Relaxed structures from a DFT study of W on Si's site in SiC (P63mc); 4H polytype, quasi-cubic (k) Si site

They can include metastable forms, forms that only their symmetry keeps from distorting, and reference structures, such as a clean host or a free molecule. Many lattices were held, and may come from another functional.

A supercell with the defect (36 C, 35 Si and 1 W atoms, charge +1, net moment 1 μB), relaxed in r2SCAN:
72
Lattice="9.228 0 0 4.614 7.9917 0 0 0 10.0714" pbc="T T T"
Si 4.618 2.664 0.004
Si 7.684 2.713 0.016
Si 10.776 2.69 0.009
Si 6.19 5.298 0.014
Si 9.235 5.329 0.001
Si 12.284 5.304 0.011
Si 7.725 7.983 0.011
Si 10.73 7.981 0.012
C 3.072 0.001 1.889
C 6.145 -0.001 1.892
C 1.538 2.661 1.887
C 4.615 2.664 1.886
C 7.689 2.67 1.895
C 3.074 5.323 1.889
C 6.154 5.328 1.893
C 9.228 5.328 1.886
C 13.815 7.99 1.95
Si 3.079 1.777 2.521
Si 6.149 1.778 2.523
Si 9.228 1.8 2.539
Si 4.614 4.436 2.522
Si 7.694 4.444 2.529
Si 10.762 4.439 2.521
Si 6.165 7.096 2.532
Si 9.224 7.1 2.524
Si 12.272 7.086 2.546
C 3.076 1.777 4.41
C 6.152 1.776 4.413
C 9.226 1.779 4.424
C 4.613 4.44 4.412
C 7.692 4.442 4.414
C 10.763 4.44 4.407
C 6.149 7.104 4.42
C 9.227 7.101 4.409
C 12.294 7.1 4.429
Si 3.081 0.001 5.027
Si 6.144 0 5.035
Si 9.223 0 5.036
Si 1.541 2.67 5.028
Si 4.614 2.664 5.035
Si 7.686 2.669 5.033
Si 3.071 5.321 5.032
Si 6.153 5.323 5.03
Si 9.229 5.328 5.036
C 0.002 0 6.95
C 4.616 2.664 6.925
C 7.691 2.671 6.92
C 10.769 2.675 6.91
C 6.161 5.323 6.915
C 9.231 5.328 6.922
C 12.299 5.323 6.916
C 7.701 7.987 6.909
C 10.761 7.99 6.921
Si 1.57 0.905 7.505
Si 4.615 0.889 7.549
Si 7.668 0.902 7.52
Si 3.079 3.551 7.548
Si 9.231 3.554 7.548
Si 4.616 6.184 7.514
Si 7.695 6.215 7.547
Si 10.767 6.215 7.548
Si 6.153 3.552 7.552
C 1.638 0.934 9.387
C 4.615 0.891 9.445
C 7.59 0.963 9.424
C 3.08 3.549 9.444
C 6.153 3.552 9.446
C 9.235 3.554 9.445
C 4.638 6.097 9.408
C 7.699 6.215 9.445
C 10.775 6.218 9.444
W 13.83 7.99 10.01

A supercell with the defect (128 C, 127 Si and 1 W atoms, charge +1, net moment 1 μB), relaxed in r2SCAN:
256
Lattice="12.304 0 0 6.152 10.6556 0 0 0 20.1428" pbc="T T T"
Si 4.62 2.666 0.004
Si 7.684 2.663 0.002
Si 10.749 2.697 0.008
Si 13.86 2.717 0.015
Si 6.149 5.322 0.001
Si 9.228 5.328 0.003
Si 12.3 5.331 0.003
Si 15.376 5.33 0.005
Si 7.71 7.961 0.007
Si 10.769 7.984 0.003
Si 13.829 7.983 0.002
Si 16.881 7.953 0.009
Si 9.286 10.641 0.016
Si 12.304 10.649 0.005
Si 15.324 10.639 0.011
C 0.022 0.018 1.944
C 9.227 0 1.891
C 4.616 2.665 1.889
C 7.69 2.664 1.887
C 10.763 2.667 1.888
C 13.847 2.675 1.895
C 3.077 5.332 1.89
C 6.152 5.328 1.887
C 9.227 5.328 1.888
C 12.304 5.328 1.889
C 4.614 7.991 1.889
C 7.69 7.989 1.887
C 10.767 7.991 1.889
C 13.841 7.991 1.89
C 9.239 10.654 1.895
C 12.308 10.654 1.891
Si 3.083 1.78 2.528
Si 6.154 1.776 2.524
Si 9.226 1.779 2.525
Si 12.306 1.813 2.545
Si 4.616 4.442 2.523
Si 7.691 4.44 2.522
Si 10.765 4.448 2.526
Si 13.846 4.452 2.53
Si 6.153 7.101 2.524
Si 9.234 7.101 2.526
Si 12.305 7.104 2.525
Si 15.377 7.104 2.528
Si 7.72 9.753 2.543
Si 10.778 9.765 2.531
Si 13.84 9.765 2.529
Si 16.904 9.76 2.53
C 3.08 1.779 4.416
C 6.156 1.778 4.414
C 9.233 1.78 4.414
C 12.309 1.788 4.426
C 4.618 4.443 4.414
C 7.693 4.443 4.413
C 10.769 4.444 4.415
C 13.847 4.446 4.418
C 6.157 7.107 4.413
C 9.232 7.106 4.415
C 12.308 7.107 4.415
C 15.384 7.108 4.416
C 7.701 9.768 4.425
C 10.773 9.769 4.418
C 13.847 9.77 4.417
C 16.924 9.772 4.415
Si 0.006 0.005 5.042
Si 3.085 0.003 5.046
Si 6.156 0.003 5.043
Si 9.229 0.004 5.042
Si 1.545 2.671 5.047
Si 4.618 2.667 5.041
Si 7.692 2.667 5.04
Si 10.766 2.67 5.046
Si 3.08 5.331 5.043
Si 6.155 5.329 5.04
Si 9.229 5.329 5.041
Si 12.306 5.331 5.043
Si 4.618 7.992 5.042
Si 7.694 7.99 5.045
Si 10.77 7.993 5.043
Si 13.844 7.993 5.043
C 0.003 0.002 6.925
C 3.079 0.002 6.928
C 6.154 0.002 6.926
C 9.231 0.001 6.925
C 1.541 2.666 6.929
C 4.616 2.665 6.925
C 7.692 2.665 6.925
C 10.767 2.666 6.928
C 3.078 5.329 6.926
C 6.154 5.329 6.924
C 9.229 5.329 6.925
C 12.305 5.329 6.926
C 4.616 7.994 6.925
C 7.692 7.992 6.927
C 10.768 7.992 6.926
C 13.844 7.993 6.926
Si 1.54 0.889 7.558
Si 4.616 0.889 7.558
Si 7.691 0.889 7.557
Si 10.767 0.889 7.557
Si 3.078 3.553 7.558
Si 6.153 3.552 7.556
Si 9.228 3.553 7.558
Si 12.305 3.553 7.558
Si 4.615 6.216 7.557
Si 7.69 6.215 7.558
Si 10.766 6.216 7.557
Si 13.843 6.216 7.557
Si 6.153 8.88 7.557
Si 9.229 8.88 7.558
Si 12.305 8.88 7.557
Si 15.381 8.88 7.556
C 1.537 0.887 9.45
C 4.613 0.887 9.45
C 7.689 0.887 9.449
C 10.765 0.886 9.449
C 3.075 3.55 9.45
C 6.151 3.55 9.448
C 9.226 3.55 9.449
C 12.303 3.55 9.449
C 4.613 6.215 9.449
C 7.688 6.214 9.449
C 10.764 6.214 9.448
C 13.841 6.214 9.448
C 6.151 8.879 9.449
C 9.227 8.878 9.449
C 12.302 8.878 9.448
C 15.379 8.878 9.448
Si 0 0 10.071
Si 3.076 -0.001 10.071
Si 6.152 -0.001 10.07
Si 9.228 -0.001 10.071
Si 1.538 2.663 10.071
Si 4.614 2.663 10.072
Si 7.689 2.663 10.071
Si 10.766 2.663 10.071
Si 3.076 5.327 10.07
Si 6.151 5.327 10.071
Si 9.227 5.327 10.07
Si 12.304 5.327 10.07
Si 4.613 7.991 10.071
Si 7.69 7.991 10.071
Si 10.766 7.991 10.07
Si 13.841 7.991 10.069
C 0 -0.001 11.959
C 3.075 -0.001 11.96
C 6.151 0 11.958
C 9.228 -0.001 11.959
C 1.537 2.663 11.96
C 4.614 2.663 11.959
C 7.689 2.663 11.958
C 10.766 2.663 11.959
C 3.076 5.327 11.958
C 6.151 5.327 11.958
C 9.227 5.327 11.957
C 12.304 5.327 11.958
C 4.613 7.991 11.959
C 7.69 7.991 11.959
C 10.766 7.991 11.957
C 13.841 7.991 11.956
Si 3.077 1.776 12.586
Si 6.152 1.776 12.587
Si 9.227 1.776 12.585
Si 12.304 1.776 12.586
Si 4.614 4.44 12.587
Si 7.69 4.44 12.586
Si 10.766 4.441 12.584
Si 13.842 4.441 12.585
Si 6.152 7.103 12.585
Si 9.23 7.103 12.584
Si 12.304 7.104 12.585
Si 15.379 7.103 12.583
Si 7.69 9.768 12.586
Si 10.767 9.767 12.585
Si 13.841 9.767 12.584
Si 16.919 9.768 12.586
C 3.078 1.777 14.483
C 6.153 1.776 14.483
C 9.228 1.777 14.48
C 12.305 1.776 14.486
C 4.614 4.44 14.482
C 7.691 4.44 14.482
C 10.767 4.443 14.478
C 13.842 4.442 14.48
C 6.153 7.103 14.48
C 9.231 7.103 14.478
C 12.304 7.104 14.481
C 15.377 7.103 14.477
C 7.691 9.769 14.486
C 10.767 9.767 14.48
C 13.84 9.766 14.478
C 16.919 9.769 14.485
Si 0 0 15.101
Si 3.08 -0.001 15.096
Si 1.54 2.667 15.096
Si 4.615 2.664 15.103
Si 7.689 2.664 15.102
Si 10.764 2.669 15.093
Si 3.075 5.327 15.1
Si 6.152 5.327 15.101
Si 9.228 5.327 15.099
Si 12.303 5.328 15.101
Si 7.694 7.987 15.092
Si 10.766 7.99 15.101
Si 13.84 7.99 15.1
Si 16.913 7.986 15.092
Si 12.303 10.654 15.1
Si 15.373 10.654 15.092
C 4.613 2.663 16.995
C 7.688 2.662 16.993
C 10.763 2.672 16.982
C 13.842 2.67 16.99
C 6.15 5.326 16.993
C 9.227 5.327 16.991
C 12.302 5.326 16.992
C 15.376 5.327 16.99
C 7.697 7.984 16.981
C 10.765 7.989 16.992
C 13.838 7.989 16.991
C 16.906 7.982 16.98
C 15.366 10.649 16.981
C 6.15 10.654 17.024
C 9.234 10.652 16.99
C 12.302 10.652 16.99
Si 1.562 0.901 17.592
Si 4.62 0.887 17.622
Si 7.68 0.886 17.619
Si 10.731 0.902 17.581
Si 3.079 3.556 17.622
Si 6.15 3.55 17.623
Si 9.222 3.554 17.618
Si 12.301 3.553 17.617
Si 4.608 6.207 17.618
Si 7.689 6.208 17.617
Si 10.764 6.213 17.621
Si 13.839 6.213 17.621
Si 6.148 8.84 17.578
Si 9.229 8.875 17.617
Si 12.301 8.877 17.621
Si 15.372 8.874 17.617
C 4.634 0.889 19.518
C 7.668 0.887 19.515
C 10.647 0.921 19.47
C 1.659 0.952 19.502
C 12.299 3.547 19.516
C 3.087 3.566 19.518
C 6.151 3.551 19.518
C 9.218 3.557 19.516
C 4.604 6.197 19.514
C 7.69 6.204 19.515
C 10.762 6.212 19.518
C 13.836 6.21 19.518
C 6.126 8.764 19.465
C 9.224 8.875 19.516
C 12.298 8.876 19.518
C 15.367 8.87 19.516
W 0.012 0.01 20.074

A supercell with the defect (36 C, 35 Si and 1 W atoms, charge +1, net moment 1 μB), relaxed in HSE06 with r2SCAN's correction to the forces for the k-mesh:
72
Lattice="9.2062 0 0 4.6031 7.9728 0 0 0 10.0483" pbc="T T T"
Si 4.607 2.658 0.005
Si 7.664 2.721 0.023
Si 10.748 2.674 0.007
Si 6.186 5.277 0.02
Si 9.218 5.32 0.002
Si 12.256 5.289 0.012
Si 7.695 7.968 0.009
Si 10.704 7.966 0.014
C 3.058 0.002 1.882
C 6.124 -0.001 1.888
C 1.532 2.646 1.881
C 4.604 2.657 1.883
C 7.673 2.665 1.897
C 3.064 5.303 1.886
C 6.143 5.313 1.895
C 9.207 5.314 1.883
C 13.758 7.953 1.934
Si 3.074 1.774 2.514
Si 6.137 1.776 2.52
Si 9.208 1.785 2.526
Si 4.606 4.427 2.519
Si 7.68 4.435 2.53
Si 10.737 4.425 2.515
Si 6.145 7.084 2.52
Si 9.2 7.086 2.516
Si 12.234 7.064 2.547
C 3.075 1.778 4.398
C 6.143 1.776 4.405
C 9.209 1.774 4.41
C 4.608 4.435 4.404
C 7.68 4.437 4.41
C 10.743 4.434 4.395
C 6.136 7.093 4.406
C 9.209 7.09 4.397
C 12.265 7.084 4.425
Si 3.076 0.003 5.01
Si 6.13 0.003 5.026
Si 1.539 2.665 5.012
Si 4.606 2.66 5.024
Si 7.671 2.663 5.023
Si 3.066 5.309 5.024
Si 6.141 5.314 5.02
Si 9.21 5.319 5.025
Si 13.802 7.971 5.025
C 4.608 2.659 6.911
C 7.677 2.663 6.908
C 10.746 2.672 6.887
C 3.067 5.311 6.906
C 6.148 5.312 6.903
C 9.213 5.317 6.908
C 4.607 7.971 6.938
C 7.689 7.967 6.886
C 10.739 7.972 6.91
Si 1.571 0.904 7.477
Si 4.603 0.886 7.532
Si 7.652 0.898 7.507
Si 3.071 3.54 7.531
Si 6.139 3.542 7.539
Si 9.211 3.545 7.532
Si 4.606 6.167 7.504
Si 7.678 6.2 7.531
Si 10.742 6.199 7.533
C 1.617 0.924 9.343
C 4.598 0.886 9.422
C 7.573 0.984 9.419
C 3.068 3.535 9.423
C 6.136 3.54 9.427
C 9.213 3.548 9.424
C 4.645 6.066 9.404
C 7.682 6.199 9.424
C 10.753 6.206 9.423
W 13.777 7.958 9.967

A supercell with the defect (36 C, 35 Si and 1 W atoms, charge +1, net moment 1 μB), relaxed in PBEsol with r2SCAN's correction to the forces for the k-mesh:
72
Lattice="9.2371 0 0 4.6185 7.9995 0 0 0 10.0796" pbc="T T T"
Si 4.619 2.665 0.005
Si 7.692 2.714 0.017
Si 10.782 2.693 0.01
Si 6.195 5.302 0.017
Si 9.241 5.334 0.002
Si 12.29 5.308 0.015
Si 7.727 7.989 0.012
Si 10.74 7.986 0.013
C 3.076 0 1.892
C 1.541 2.661 1.89
C 4.62 2.665 1.889
C 7.698 2.67 1.898
C 3.077 5.326 1.894
C 6.161 5.331 1.897
C 9.238 5.332 1.888
C 10.771 7.998 1.894
C 13.832 7.988 1.943
Si 3.085 1.781 2.524
Si 6.158 1.781 2.526
Si 9.241 1.799 2.537
Si 4.622 4.442 2.525
Si 7.705 4.449 2.532
Si 10.775 4.443 2.525
Si 6.176 7.103 2.534
Si 9.237 7.108 2.526
Si 12.287 7.092 2.547
C 3.086 1.784 4.414
C 6.164 1.784 4.417
C 9.242 1.784 4.426
C 4.624 4.45 4.417
C 7.706 4.452 4.418
C 10.78 4.45 4.412
C 6.162 7.117 4.423
C 9.242 7.114 4.413
C 12.313 7.112 4.433
Si 3.087 0.004 5.031
Si 6.153 0.004 5.039
Si 9.235 0.002 5.04
Si 1.546 2.675 5.032
Si 4.622 2.67 5.04
Si 7.698 2.674 5.036
Si 3.078 5.329 5.037
Si 6.163 5.332 5.036
Si 9.241 5.337 5.041
C 4.621 2.667 6.932
C 7.7 2.674 6.925
C 10.78 2.678 6.917
C 6.168 5.328 6.923
C 9.241 5.334 6.929
C 12.312 5.328 6.924
C 7.71 7.995 6.916
C 10.771 7.997 6.927
C 4.62 7.998 6.955
Si 1.567 0.903 7.511
Si 7.674 0.901 7.524
Si 4.618 6.19 7.523
Si 4.617 0.888 7.556
Si 3.08 3.552 7.556
Si 6.158 3.553 7.558
Si 9.239 3.556 7.554
Si 7.7 6.219 7.555
Si 10.775 6.219 7.555
C 1.628 0.934 9.396
C 7.596 0.959 9.426
C 4.632 6.099 9.421
C 4.614 0.887 9.453
C 3.078 3.548 9.453
C 6.153 3.55 9.453
C 9.238 3.555 9.452
C 7.7 6.218 9.453
C 10.778 6.219 9.452
W 13.84 7.994 10.014
